Simulation summary

At the r²SCAN and r²SCAN+rVV10 level, MgCd2ZnSe4 [I-4] (remark: signs depend on the cell's orientation) shows a clamped-ion electro-optic coefficient r63 of 2.17 pm/V, a clamped-ion electro-optic coefficient r41 of 2.20 pm/V, a clamped-ion electro-optic coefficient r51 of 0.10 pm/V and a clamped-ion electro-optic coefficient r13 of 0.10 pm/V. According to r²SCAN and r²SCAN+rVV10, ordered Mg0.5Hg0.5Te [I-42d] (remark: signs depend on the cell's orientation) has a clamped-ion electro-optic coefficient r63 of -5.97 pm/V and a clamped-ion electro-optic coefficient r41 of -5.87 pm/V. According to r²SCAN and r²SCAN+rVV10, InAl2As3 [Cc] (remark: signs depend on the cell's orientation) has a clamped-ion electro-optic coefficient r33 of -2.59 pm/V, a clamped-ion electro-optic coefficient r21 of -1.81 pm/V, a clamped-ion electro-optic coefficient r62 of -1.82 pm/V, a clamped-ion electro-optic coefficient r11 of 1.78 pm/V, a clamped-ion electro-optic coefficient r23 of 1.27 pm/V and a clamped-ion electro-optic coefficient r42 of 1.29 pm/V. According to r2SCAN, BeZnSn2As4 [I-4] (remark: signs depend on the cell's orientation) has a clamped-ion electro-optic coefficient r63 of -2.27 pm/V, a clamped-ion electro-optic coefficient r41 of -2.35 pm/V, a clamped-ion electro-optic coefficient r51 of 0.56 pm/V and a clamped-ion electro-optic coefficient r13 of 0.54 pm/V. At the r2SCAN level, hexagonal potassium hexafluorosilicate [P63mc] (remark: signs depend on the cell's orientation) shows a clamped-ion electro-optic coefficient r13 of -0.06 pm/V, a clamped-ion electro-optic coefficient r51 of -0.06 pm/V and a clamped-ion electro-optic coefficient r33 of 0.06 pm/V. At the r2SCAN level, Na3BiO3 [I-43m] (remark: signs depend on the cell's orientation) shows a clamped-ion electro-optic coefficient r41 of 0.01 pm/V. At the r2SCAN level, terbium calcium oxyborate (Ca4TbO(BO3)3) [Cm] (remark: signs depend on the cell's orientation) shows a clamped-ion electro-optic coefficient r62 of -0.76 pm/V, a clamped-ion electro-optic coefficient r42 of -0.50 pm/V, a clamped-ion electro-optic coefficient r33 of 0.30 pm/V, a clamped-ion electro-optic coefficient r21 of -0.77 pm/V, a clamped-ion electro-optic coefficient r31 of 0.42 pm/V and a clamped-ion electro-optic coefficient r11 of 0.25 pm/V. At the r2SCAN level, Na2ZnGe2S6 [Cc] (remark: signs depend on the cell's orientation) shows a clamped-ion electro-optic coefficient r62 of 1.12 pm/V, a clamped-ion electro-optic coefficient r21 of 1.02 pm/V, a clamped-ion electro-optic coefficient r11 of 0.76 pm/V, a clamped-ion electro-optic coefficient r13 of -0.54 pm/V, a clamped-ion electro-optic coefficient r51 of -0.51 pm/V and a clamped-ion electro-optic coefficient r53 of -0.62 pm/V. According to r2SCAN, Sr2LaNbN4 [Pmn21] (remark: signs depend on the cell's orientation) has a clamped-ion electro-optic coefficient r33 of 2.40 pm/V, a clamped-ion electro-optic coefficient r23 of -1.11 pm/V, a clamped-ion electro-optic coefficient r13 of -0.74 pm/V, a clamped-ion electro-optic coefficient r42 of -1.01 pm/V and a clamped-ion electro-optic coefficient r51 of -0.77 pm/V. According to r²SCAN and r²SCAN+rVV10, ZnInGaTe3S [P1] (remark: signs depend on the cell's orientation) has a clamped-ion electro-optic coefficient r52 of -4.18 pm/V, a clamped-ion electro-optic coefficient r41 of -4.14 pm/V, a clamped-ion electro-optic coefficient r63 of -4.21 pm/V, a clamped-ion electro-optic coefficient r22 of -0.56 pm/V, a clamped-ion electro-optic coefficient r53 of -0.31 pm/V and a clamped-ion electro-optic coefficient r21 of 0.66 pm/V. According to r2SCAN, Zn2Ge2AsP3 [C2] (remark: signs depend on the cell's orientation) has a clamped-ion electro-optic coefficient r12 of -2.61 pm/V, a clamped-ion electro-optic coefficient r61 of -2.67 pm/V, a clamped-ion electro-optic coefficient r32 of 2.44 pm/V, a clamped-ion electro-optic coefficient r43 of 2.45 pm/V, a clamped-ion electro-optic coefficient r41 of 2.13 pm/V and a clamped-ion electro-optic coefficient r52 of 2.06 pm/V. At the r²SCAN and r²SCAN+rVV10 level, Ag3NbTe2Se2 [Cmm2] (remark: signs depend on the cell's orientation) shows a clamped-ion electro-optic coefficient r51 of 1.29 pm/V, a clamped-ion electro-optic coefficient r33 of -1.05 pm/V, a clamped-ion electro-optic coefficient r13 of 1.21 pm/V, a clamped-ion electro-optic coefficient r23 of -0.24 pm/V and a clamped-ion electro-optic coefficient r42 of -0.25 pm/V. According to r2SCAN, Cu2ZnSiTe2Se2 [C2] (remark: signs depend on the cell's orientation) has a clamped-ion electro-optic coefficient r32 of 3.76 pm/V, a clamped-ion electro-optic coefficient r43 of 3.88 pm/V, a clamped-ion electro-optic coefficient r41 of 3.06 pm/V, a clamped-ion electro-optic coefficient r52 of 2.74 pm/V, a clamped-ion electro-optic coefficient r63 of 2.68 pm/V and a clamped-ion electro-optic coefficient r22 of 1.66 pm/V. At the r2SCAN level, NaSm3GeS7 [P63] (remark: signs depend on the cell's orientation) shows a clamped-ion electro-optic coefficient r13 of -0.28 pm/V, a clamped-ion electro-optic coefficient r33 of 0.01 pm/V, a clamped-ion electro-optic coefficient r41 of 0.00 pm/V and a clamped-ion electro-optic coefficient r51 of -0.27 pm/V. At the r2SCAN level, platinum tetrafluoride (PtF4) [Fdd2] (remark: signs depend on the cell's orientation) shows a clamped-ion electro-optic coefficient r51 of 5.07 pm/V, a clamped-ion electro-optic coefficient r13 of 3.83 pm/V, a clamped-ion electro-optic coefficient r42 of 4.12 pm/V, a clamped-ion electro-optic coefficient r23 of 3.11 pm/V and a clamped-ion electro-optic coefficient r33 of -0.38 pm/V. At the r2SCAN level, SrHfSi2O7 [C2] (remark: signs depend on the cell's orientation) shows a clamped-ion electro-optic coefficient r41 of 0.41 pm/V, a clamped-ion electro-optic coefficient r43 of -0.22 pm/V, a clamped-ion electro-optic coefficient r32 of -0.24 pm/V, a clamped-ion electro-optic coefficient r22 of 0.50 pm/V, a clamped-ion electro-optic coefficient r52 of 0.41 pm/V and a clamped-ion electro-optic coefficient r63 of 0.40 pm/V. According to r2SCAN, half-Heusler HfPdSn [F-43m] (remark: signs depend on the cell's orientation) has a clamped-ion electro-optic coefficient r41 of 1.69 pm/V. According to r2SCAN, silver thiophosphate (Ag3PS4) [P-43n] (remark: signs depend on the cell's orientation) has a clamped-ion electro-optic coefficient r41 of -1.42 pm/V. According to r2SCAN, Sm3CuSnS7 [P63] (remark: signs depend on the cell's orientation) has a clamped-ion electro-optic coefficient r33 of 0.48 pm/V, a clamped-ion electro-optic coefficient r13 of 0.17 pm/V, a clamped-ion electro-optic coefficient r51 of 0.18 pm/V and a clamped-ion electro-optic coefficient r41 of 0.00 pm/V. At the r²SCAN and r²SCAN+rVV10 level, CdZn4Te4S [Imm2] (remark: signs depend on the cell's orientation) shows a clamped-ion electro-optic coefficient r13 of 3.28 pm/V, a clamped-ion electro-optic coefficient r51 of 3.28 pm/V, a clamped-ion electro-optic coefficient r42 of -3.04 pm/V, a clamped-ion electro-optic coefficient r23 of -3.10 pm/V and a clamped-ion electro-optic coefficient r33 of 0.00 pm/V. At the r2SCAN level, La3AgSiS7 [P63] (remark: signs depend on the cell's orientation) shows a clamped-ion electro-optic coefficient r33 of -0.07 pm/V, a clamped-ion electro-optic coefficient r51 of -0.23 pm/V, a clamped-ion electro-optic coefficient r13 of -0.22 pm/V and a clamped-ion electro-optic coefficient r41 of 0.00 pm/V. According to r2SCAN, Cu3NbSe2S2 [Cmm2] (remark: signs depend on the cell's orientation) has a clamped-ion electro-optic coefficient r51 of -1.00 pm/V, a clamped-ion electro-optic coefficient r13 of -0.97 pm/V, a clamped-ion electro-optic coefficient r23 of 0.82 pm/V, a clamped-ion electro-optic coefficient r42 of 0.82 pm/V and a clamped-ion electro-optic coefficient r33 of 0.66 pm/V. At the r²SCAN and r²SCAN+rVV10 level, CdS [R3m] (remark: signs depend on the cell's orientation) shows a clamped-ion electro-optic coefficient r33 of -1.89 pm/V, a clamped-ion electro-optic coefficient r13 of 1.00 pm/V, a clamped-ion electro-optic coefficient r51 of 0.99 pm/V and a clamped-ion electro-optic coefficient r22 of -0.56 pm/V. At the r²SCAN and r²SCAN+rVV10 level, K3WO(SH)S3 [Pmn21] (remark: signs depend on the cell's orientation) shows a clamped-ion electro-optic coefficient r13 of -0.93 pm/V, a clamped-ion electro-optic coefficient r51 of -1.05 pm/V, a clamped-ion electro-optic coefficient r42 of 0.23 pm/V, a clamped-ion electro-optic coefficient r23 of 0.21 pm/V and a clamped-ion electro-optic coefficient r33 of -0.33 pm/V. According to r2SCAN, Ge2ON2 [Cmc21] (remark: signs depend on the cell's orientation) has a clamped-ion electro-optic coefficient r23 of -0.48 pm/V, a clamped-ion electro-optic coefficient r33 of 1.37 pm/V, a clamped-ion electro-optic coefficient r13 of -0.79 pm/V, a clamped-ion electro-optic coefficient r51 of -0.70 pm/V and a clamped-ion electro-optic coefficient r42 of -0.46 pm/V. At the r²SCAN and r²SCAN+rVV10 level, Ag2Al2Te3Se [C2] (remark: signs depend on the cell's orientation) shows a clamped-ion electro-optic coefficient r43 of -2.23 pm/V, a clamped-ion electro-optic coefficient r32 of -2.25 pm/V, a clamped-ion electro-optic coefficient r63 of -1.74 pm/V, a clamped-ion electro-optic coefficient r12 of 1.65 pm/V, a clamped-ion electro-optic coefficient r52 of -1.74 pm/V and a clamped-ion electro-optic coefficient r61 of 1.61 pm/V. According to r²SCAN and r²SCAN+rVV10, ordered Hg0.25Zn0.75Se [Pmn21] (remark: signs depend on the cell's orientation) has a clamped-ion electro-optic coefficient r33 of -3.40 pm/V, a clamped-ion electro-optic coefficient r13 of 1.58 pm/V, a clamped-ion electro-optic coefficient r51 of 1.56 pm/V, a clamped-ion electro-optic coefficient r23 of 1.44 pm/V and a clamped-ion electro-optic coefficient r42 of 1.40 pm/V. At the r2SCAN level, Sr6Sc2Al4O15 [C2] (remark: signs depend on the cell's orientation) shows a clamped-ion electro-optic coefficient r22 of 0.25 pm/V, a clamped-ion electro-optic coefficient r12 of 0.03 pm/V, a clamped-ion electro-optic coefficient r41 of 0.06 pm/V, a clamped-ion electro-optic coefficient r61 of 0.03 pm/V, a clamped-ion electro-optic coefficient r52 of 0.06 pm/V and a clamped-ion electro-optic coefficient r63 of 0.06 pm/V. At the r2SCAN level, Y2AgAuO4 [P-6m2] (remark: signs depend on the cell's orientation) shows a clamped-ion electro-optic coefficient r22 of -0.09 pm/V. At the r²SCAN and r²SCAN+rVV10 level, C11H10Cl2N4OZn [Fdd2] (remark: signs depend on the cell's orientation) shows a clamped-ion electro-optic coefficient r33 of 0.89 pm/V, a clamped-ion electro-optic coefficient r13 of 1.02 pm/V, a clamped-ion electro-optic coefficient r51 of 1.10 pm/V, a clamped-ion electro-optic coefficient r23 of 0.44 pm/V and a clamped-ion electro-optic coefficient r42 of 0.44 pm/V. According to r2SCAN, MgCd2O3 [Cmc21] (remark: signs depend on the cell's orientation) has a clamped-ion electro-optic coefficient r33 of 5.25 pm/V, a clamped-ion electro-optic coefficient r13 of -1.42 pm/V, a clamped-ion electro-optic coefficient r51 of -1.39 pm/V, a clamped-ion electro-optic coefficient r23 of -0.95 pm/V and a clamped-ion electro-optic coefficient r42 of -0.94 pm/V. At the r2SCAN level, K2Zn2Si8O19 [C2] (remark: signs depend on the cell's orientation) shows a clamped-ion electro-optic coefficient r12 of -0.08 pm/V, a clamped-ion electro-optic coefficient r43 of -0.18 pm/V, a clamped-ion electro-optic coefficient r22 of 0.21 pm/V, a clamped-ion electro-optic coefficient r32 of -0.18 pm/V, a clamped-ion electro-optic coefficient r61 of -0.08 pm/V and a clamped-ion electro-optic coefficient r52 of 0.01 pm/V.